According to optB88-vdW//r²SCAN+rVV10, the reaction HfCl4 → HfCl4* (between the inhibitors) at a full inhibitor layer of (dimethylamino)trimethylsilane (bound by SiMe3(NMe2) → SiC5H14N* + ½ H2; 2.0 per nm²) on pristine Co(0001) (1.47 nm² supercell) (remark: not checked against measurements; the inhibitors move aside, over an unknown barrier) has a ΔE_rxn (separated reactants → adsorbed products) of -1.86 eV.

At the B2GP-PLYP-D3(BJ)//ωB97X-D3(BJ) level, electron-impact cracking of AsO2Cl gas to AsOCl⁺ + O + 2e⁻ (remark: not checked against measurements) shows a reaction threshold energy from thermochemistry at 0 K of 13.64 eV.

According to PBEsol, the band of the Si-H stretch of SiH bonded to three Si (2 modes per cell) at the reacting site before the step Cl* + H* → HCl(g) (at two bonded surface atoms (Si-Cl and Ge-H)) on otherwise H-terminated Si(110) (cell area 1.3 nm²) (remark: not checked against measurements; rough, from few k-points) has an IR band intensity per simulation cell (sum over both field directions parallel to the surface) of 64 km/mol.

According to r²SCAN+rVV10, ZrO2:(Ba,Ta) in the polar Pca2₁ phase, on 3.12% and 6.25% of cation sites respectively (zero external stress, random alloy modelled by one Zr29Ta2BaO64 SQS) has an effective coordination of O atoms of 3.3 and a mean bond length around O of 2.138 angstrom.

According to PBE0-D3(BJ) on r²SCAN+rVV10 geometries, one N2 molecule in Si28B6P4O75 glass (a borophosphosilicate with Si, B and P in the atomic proportions 14:3:2) (lowest-energy solute site in one amorphous cell, centred 2.88 Å from the nearest atom of the solute-free host, minimum solute–host separation r(N–O) = 2.84 Å) (remark: not checked against measurements; the glass is a bond-switching model) has an incorporation energy relative to the isolated gas species (negative if bound) of -0.20 eV.

According to transition-state theory on HSE06-D3(BJ)//r²SCAN+rVV10, H2 adsorbed on hydroxylated monoclinic ZrO2(-111), with 4.5 bridging OH per nm², carrying the product of MoCl5 → MoCl4* + Cl* (1.33 nm² supercell) (remark: not checked against measurements; the precursor's own reaction is doubtful; the reference surface relaxed to a lower form) has a base-10 logarithm of the rate constant for desorption of the intact molecule in s⁻¹ at 150 °C of 12.7, a base-10 logarithm of the rate constant for desorption of the intact molecule in s⁻¹ at 250 °C of 12.8, a base-10 logarithm of the rate constant for desorption of the intact molecule in s⁻¹ at 350 °C of 12.9 and a base-10 logarithm of the rate constant for desorption of the intact molecule in s⁻¹ at 450 °C of 13.0.

At the RPBE ΔSCF on r²SCAN+rVV10 geometries level, a Cl atom (bonded to B, and to Ru of the surface) of intact adsorbed BCl3 on Ru(0001), with a quarter layer of O in hcp hollows (2×2) (coverage 0.99 per nm²) (remark: not checked against measurements; at best metastable, as a reacted form is lower) shows a BE(Cl 2p3/2) + Φ(adsorbate-free surface) − BE(Cl 2p3/2, Cl bonded to B in BCl3 gas) of -2.75 eV.

According to ωB97M-V//ωB97X-D3(BJ), gas-phase cleavage of the parent ion InH(NH3)⁺ into the fragment ion In(NH3)⁺ and atomic H (remark: not checked against measurements) has an E_diss at 0 K of 0.59 eV.

At the rev-vdW-DF2 level, the reaction Si3H8* → SiH3SiH2SiH2* + H* on Ni-terminated δ-Ni2Si(100) (axes b < a < c) (remark: this method missed its lab check; an adsorbate has partly split; the barrier may be too low, as DFT didn't follow the whole path; it probably has a faster way to split) shows a barrier height from the adsorbed reactant to the transition state of 0.02 eV.

According to ωB97M-V//ωB97X-D3(BJ), gaseous CH2=C=O (name: ketene) has a first vertical ionization energy of 9.74 eV and an adiabatic IP of 9.55 eV.

According to PBEsol, antisite disorder in Al3Ir (P63/mmc) (long-range order parameter 0.75, where 1 is ordered and 0 random) (remark: the perfect host distorts too; the lattice partly rebuilt itself on relaxing) has a smallest nearest-neighbour separation between iridium atoms of 2.67 angstrom, a smallest separation between any iridium atom and its nearest aluminum neighbour of 2.34 angstrom and a smallest nearest-neighbour separation between aluminum atoms of 2.47 angstrom.

According to B3LYP-D4/C-PCM with 12 explicit outer waters, aqueous [Cu(H2P2O7)(H2O)5] (octahedral, doublet, ligand bound by 1 phosphoryl O, protonated at phosphoryl O ×2; ligand, in any protonation state: pyrophosphate) has an average Cu–O(phosphoryl) bond length of 1.957 angstrom, a mean copper–oxygen distance for inner-sphere water ligands of 2.190 angstrom, a number of solute–H···OH₂ hydrogen bonds to the outer waters of 9 and a count of accepted hydrogen bonds from outer-sphere water of 6.

At the r2SCAN level, an O atom (bonded to 1 In and 3 Ga; 1.80 Å from the defect) at an O vacancy holding two H (charge +2; as one H on metal and a hydroxyl; the missing O was bonded to 1 In and 2 Ga; nearest metals Ga at 1.6 Å, In at 2.1 Å, Ga at 2.7 Å, Ga at 3.0 Å and In at 3.2 Å) in amorphous In-Ga oxide (In:Ga = 1:1) (remark: not checked against measurements; a learned potential made the glass; without the cell's charged background, about 0.2 eV higher per unit of positive charge; with the core hole its sign may differ) shows an O 1s binding energy shift without final-state effects, relative to the O average in the defect-free film of 0.03 eV and an initial-state O 1s core-level binding energy shift relative to the same atom in the defect-free structure of 0.29 eV.

According to transition-state theory on rev-vdW-DF2//r²SCAN+rVV10, methanethiol adsorbed on bare TiN(100) (1.16 nm² cell) (remark: not checked against measurements) has an E_a(molecular desorption, 250 °C) in the Arrhenius rate law of 0.61 eV, a base-10 logarithm of the rate constant for desorption of the intact molecule in s⁻¹ at 150 °C of 8.8, a base-10 logarithm of the rate constant for desorption of the intact molecule in s⁻¹ at 250 °C of 10.2, a base-10 logarithm of the rate constant for desorption of the intact molecule in s⁻¹ at 350 °C of 11.1 and a base-10 logarithm of the rate constant for desorption of the intact molecule in s⁻¹ at 450 °C of 11.8.

According to scalar-relativistic r²SCAN, an isolated neutral Ru–Sb atom pair (collision treated classically, repulsive wall only, lowest state found, as a function of relative translational energy) (remark: not checked against measurements) has a transport cross-section σ_tr at E = 100 eV of 5.34 Å², a transport cross-section σ_tr at E = 300 eV of 3.45 Å², a transport cross-section σ_tr at E = 1000 eV of 1.92 Å² and a transport cross-section σ_tr at E = 3000 eV of 1.05 Å².

At the r²SCAN+rVV10 level, the reaction Si-C + NH3 → Si-NH2 + H-C of one molecule with one Si-C bond in amorphous SiOCN with 11% H (modelled as Si40O40N18C10H14) (at one 1.84 Å bond picked as typical, with the attacked Si bonded to 1 O and 3 C, and the leaving C to 2 H and 2 Si at angles of 105°, 109° and 114° to the bond, before the molecule comes) (remark: the glass is a bond-switching model) shows an attacked-Si Bader charge of 2.88 e and a leaving C Bader charge of -1.48 e.

According to B3LYP-D4/C-PCM, the second transition state in the aqueous cleavage of the Si-H bond of Si(OSiH3)3-H (a cluster model of silicon's native oxide) by water (3 further explicit waters, in pure water, associative path; at this point: Si-H breaks and H transfer) has a Si(central)–H(leaving) bond length of 1.725 angstrom and an imag. freq. (abs. value) of 681 cm⁻¹.

According to optB88-vdW//r²SCAN+rVV10, the reaction MoCl5 → MoCl4* + Cl* at a full inhibitor layer of butylphosphonic acid (bound by BuPO3H2 → PC4H10O3* + ½ H2; 5.4 per nm²) on pristine W(110) (1.48 nm² supercell) (remark: not checked against measurements; an unconfirmed saddle) has a transition-state energy relative to the separated reactants of -0.82 eV and a TS energy on the inhibited surface relative to that on the uninhibited surface, each at its best site of 5.17 eV.

According to HISS, H interstitial in 2:1:3 (In:Ga:Zn) amorphous In-Ga-Zn oxide (162-atom cell, configuration 1) (remark: a learned potential made the glass; not checked against measurements) has a position of the (+1/-1) defect level below the bottom of the conduction band (energetically most favourable site for each charge, hydride centres only at -1) of -0.65 eV and a +1/-1 transition level depth below the conduction band edge, from the global-minimum site of each charge state of -0.49 eV.

At the binary-encounter-Bethe (BEB) theory on Hartree-Fock orbitals with an ωB97M-V threshold level, gaseous CoBr (name: cobalt monobromide) (remark: not checked against measurements; its ionization threshold is unsure; Hartree-Fock's electronic state may differ from DFT's) shows a total electron-impact ionization cross section at 10 eV of 0.197 Å², a total electron-impact ionization cross section at 12 eV of 0.810 Å², a total electron-impact ionization cross section at 15 eV of 2.20 Å², a total electron-impact ionization cross section at 20 eV of 4.01 Å², a total electron-impact ionization cross section at 30 eV of 6.07 Å² and a total electron-impact ionization cross section at 50 eV of 7.41 Å².

According to r²SCAN+rVV10, trisilylamine adsorbed on bare amorphous InGaZnO4 (molecular adsorption, coverage 0.86 nm⁻²) (remark: one small patch, and a learned potential made the glass; at best metastable, as a reacted form is lower in r2SCAN+rVV10) has an adsorption-induced deformation energy of the surface of 0.81 eV, an adsorbate preparation energy of 2.14 eV, an interaction energy of adsorbate and substrate frozen in their adsorbed geometries of -4.84 eV and a non-local dispersion part of the adsorption energy of -0.53 eV.

At the RPBE//rev-vdW-DF2 level, the deposition of TiSi2(s) from TiF4(g) and 12 SiH2Cl2(g), releasing 8 SiHCl3(g), 2 SiF2(g) and 8 H2(g) (remark: this method missed its lab check, putting depositions too far uphill) shows a ΔE_elec of reaction of 2.31 eV, a reaction Gibbs energy at 200 °C with all gaseous species at partial pressures of 1 bar of -0.31 eV, a reaction Gibbs energy at 300 °C with all gaseous species at partial pressures of 1 bar of -0.78 eV and a reaction Gibbs energy at 400 °C with all gaseous species at partial pressures of 1 bar of -1.26 eV.

At the HSE06 level, a substitutional Cu impurity at the Ti site in rutile (TiO2) (charge +2, spin 5/2, about C1 symmetry, nucleus: O with 3 Ti at 1.92 to 2.09 Å, 3.49 Å from the atom with the most spin, mean of 2 alike) (remark: a lower, rearranged state exists) shows a site-projected net spin of p character (PAW sphere) of 0.058 electrons.

According to LAK on r²SCAN geometries, a Ga atom (bonded to 4 O; 3.34 Å from the defect) at interstitial H (charge +1; as a hydroxyl; nearest metals Zn at 2.4 Å, Ga at 2.4 Å, In at 2.7 Å, Zn at 3.1 Å and In at 3.1 Å) in amorphous In-Ga-Zn oxide (In:Ga:Zn = 1:3:2) (remark: such values missed their lab check; a learned potential made the glass) has a ⁷¹Ga quadrupolar coupling constant C_Q of -20.7 MHz.

According to rev-vdW-DF2, the dissociation of SiI2OCH(CH2N(CH3)2)(CH3)* into dmap* and SiI2* on Ni/Si-terminated NiSi(111) (dmap: 1-dimethylamino-2-propoxide) has an O-Si separation at the saddle point for the dissociating bond of 2.28 angstrom, a modulus of the imaginary harmonic frequency of the transition structure on a rigid slab of 80 cm⁻¹, a transition-state net Bader charge of the adsorbate of -0.75 e and a ZPE correction to the forward barrier of -0.03 eV.

At the LAK on r²SCAN geometries level, an O atom (bonded to 3 Ga; 3.19 Å from the defect) at interstitial H (charge -1; as a hydroxyl; nearest metals Ga at 2.6 Å, Ga at 2.6 Å, In at 2.8 Å, Ga at 3.1 Å and Ga at 3.1 Å) in amorphous In-Ga-O with In:Ga = 1:5 (remark: such values missed their lab check; a learned potential made the glass; metals trap two of the electrons, and in HSE06 such forms are almost never as stable as charge +1) shows a ¹⁷O quadrupolar coupling constant C_Q of 4.80 MHz.

At the r²SCAN+rVV10 level, Hf0.5Zr0.5O2:Ba (Pca2₁, 3.12% cation-site substitution, 1.56% of O sites vacant for charge balance) ((001) layer strained biaxially by -3%, random alloy modelled by a single Zr16Hf15BaO63 SQS, no domain walls, long axis as 1 and polarization direction as 3, fluorite taken as the nonpolar reference) (remark: not checked against measurements) shows a piezoelectric stress coefficient e31 of -0.64 C m⁻², a piezoelectric stress coefficient e32 of -2.00 C m⁻², a piezoelectric stress coefficient e15 of 0.00 C m⁻² and a piezoelectric stress coefficient e24 of 0.79 C m⁻².

At the transition-state theory on RPBE//r²SCAN+rVV10 level, the reaction F* + H* → HF(g) (recombinative desorption) at the two atoms of one dimer (Ge-F and Ge-H) on otherwise H-covered Si(001)-2×1 (2.36 nm² cell) (remark: r2SCAN+rVV10 missed its lab check on barriers) shows a log10[k(400 °C)/s⁻¹] of 1.0, a log10[k(600 °C)/s⁻¹] of 3.8, a log10[k(800 °C)/s⁻¹] of 5.6 and a log10[k(1000 °C)/s⁻¹] of 6.8.

At the HSE06 on r²SCAN geometries level, an O atom (bonded to 4 Zn at 1.92 to 2.04 Å) in amorphous Ga-Zn-O with Ga:Zn = 1:1 (quenched structure 2, no defects) (remark: such values missed their lab check; a learned potential made the glass) shows a ¹⁷O quadrupolar coupling constant C_Q of 3.17 MHz.

At the r2SCAN level, a Ga atom (bonded to 4 O; to 5 O without the defect; 2.25 Å from the defect) at an O vacancy (charge 0; the missing O was bonded to 3 Ga; nearest metals Ga at 1.5 Å, Ga at 1.6 Å, Ga at 2.2 Å, Ga at 3.4 Å and Ga at 3.5 Å) in Ga2O3 with an amorphous structure (remark: such values missed their lab check; a learned potential made the glass; the sign means little, as η is near 1) shows a ⁷¹Ga quadrupolar coupling constant C_Q of 19.5 MHz and a quadrupolar asymmetry parameter η_Q of 0.98.

At the transition-state theory with Eckart tunneling on r²SCAN-D4//ωB97X-D3(BJ) level, the gas-phase ligand exchange MoH2Cp2 + SiH3N(CH3)2 → MoH(N(CH3)2)Cp2 + SiH4 (remark: not checked against measurements; part of the path wasn't followed, so the barrier may be higher) shows a log10(k_∞/cm³ molecule⁻¹ s⁻¹) at 100 °C of -46.7, a log10(k_∞/cm³ molecule⁻¹ s⁻¹) at 200 °C of -40.3, a log10(k_∞/cm³ molecule⁻¹ s⁻¹) at 300 °C of -36.1 and a log10(k_∞/cm³ molecule⁻¹ s⁻¹) at 400 °C of -33.1.

At the optB88-vdW//rev-vdW-DF2 level, the reaction SiCl* + H* → HCl* + Si* on Si-terminated NiSi2(111) (remark: not checked against measurements) shows a reaction energy with each species adsorbed separately of 0.84 eV.